Hf2CN [R-3m], v_Hf (q = 0), 28-atom cell, from the pure elements by MACE-MPA-0 (machine-learned potential) => defect formation energy 4.90 eV
CdZnO2 [P4/mmm], neutral O vacancy (next to 4 Cd and 2 Zn), 32-atom cell, from the pure elements by MACE-MPA-0 (machine-learned potential) => defect formation energy 3.33 eV